Formula & Space group & System & Functional & Remark & Result & experimental value \\
\hline
a free-standing (011) film of 8 cation layers cut from monoclinic (P21/c) Hf0.5Zr0.5O2 & - & Hf and Zr in alternate planes, with 1 × (O replaced by 2 Cl) on each face per 38 Å² cell & r²SCAN+rVV10 & not checked against measurements & surface formation energy (mean of both faces, relative to the crystal and free HCl and H2O at 0 K) 0.7 J/m²; ΔE vs. bulk m-phase (P21/c) and free HCl and H2O at 0 K 192.7 meV per cation; ΔE_rxn per O exchanged for 2 Cl (clean-slab reference, HCl consumed, H2O formed, negative if favored) -2.889 eV; vacuum-level difference ΔE_vac between the two sides (absolute value) 0.04 eV; change in ionization potential relative to the bare film (from the bulk VBM, averaged over both surfaces) 2.44 eV & - \\
cobalt(20-21) & P6_3/mmc & vicinal, unreconstructed, terrace plane: (10-11), terrace termination: short d_12, edge termination: lowest PBEsol energy, min. CN: 8 (Co) & RPBE on rescaled PBEsol geometries & not checked against measurements & surface formation energy 2.1 J/m² & Co (Fm-3m): mean surface energy = 1.95 J/m² (solid-vapour, near melting point) \\